Simulation summary

According to r²SCAN with semicore states, a Zn atom (bonded to 4 O at 1.92 to 2.19 Å) in low-density amorphous InGaZnO4 (5.53 g/cm³) (defect-free, melt-quenched sample 8) (remark: such values missed their lab check; a learned potential made the glass) has a ⁶⁷Zn NMR quadrupolar coupling parameter C_Q of 48.2 MHz.
At the PBEsol ΔSCF on r²SCAN+rVV10 geometries level, an N atom (in C4H13N2Sn; bonded to 2 C and Sn; accepting an H bond from O; one of 2 alike) of the adsorbed product of the step O-Sn(NMe2)3* → O-SnH(NMe2)2* + MeN=CH2 (earlier: Sn(NMe2)4 binds at O-H and loses NMe2 as HNMe2) on α-cristobalite SiO2(101) with 4.9 single silanols per nm² (coverage 0.61 per nm²) (remark: its lab check passed, but had no case like this; the product may have lower forms) shows a N 1s binding energy (referenced to the vacuum level of the adsorbate-free surface, calibrated to one measured line) of 404.66 eV.